Calculated properties

With r²SCAN, we obtain for orthorhombic PrZn3 in Pnma, orthorhombic a reflectance (450 nm) of 55 %, a reflectance (550 nm) of 54 %, a reflectance (633 nm) of 56 % and a reflectance (650 nm) of 56 %. Calculations on SrIr2GaGe in P4/nmm with r²SCAN yield a reflectance (450 nm) of 52 %, a reflectance (550 nm) of 52 %, a reflectance (633 nm) of 55 % and a reflectance (650 nm) of 55 %. Calculations on tetragonal Sr5Mg4Ga in P4/mmm, tetragonal with r²SCAN yield a reflectance (450 nm) of 57 %, a reflectance (550 nm) of 63 %, a reflectance (633 nm) of 54 % and a reflectance (650 nm) of 54 %. With r²SCAN, we obtain for rhombohedral YMg2Au4Ga in R-3m, rhombohedral a reflectance (450 nm) of 69 %, a reflectance (550 nm) of 66 %, a reflectance (633 nm) of 66 % and a reflectance (650 nm) of 66 %. With r²SCAN, we obtain for tetragonal LaNiRuP2 in I-4m2, tetragonal a reflectance (450 nm) of 43 %, a reflectance (550 nm) of 46 %, a reflectance (633 nm) of 49 % and a reflectance (650 nm) of 49 %. Calculations on Ni2RuZn in P4/mmm with r²SCAN yield a reflectance (450 nm) of 67 %, a reflectance (550 nm) of 68 %, a reflectance (633 nm) of 66 % and a reflectance (650 nm) of 66 %. Calculations on orthorhombic Co3Pt in Pmmn, orthorhombic with r²SCAN yield a reflectance (450 nm) of 68 %, a reflectance (550 nm) of 69 %, a reflectance (633 nm) of 69 % and a reflectance (650 nm) of 68 %. With r²SCAN, we obtain for tetragonal MgCrB4 in I-4m2, tetragonal a reflectance (450 nm) of 40 %, a reflectance (550 nm) of 40 %, a reflectance (633 nm) of 42 % and a reflectance (650 nm) of 42 %.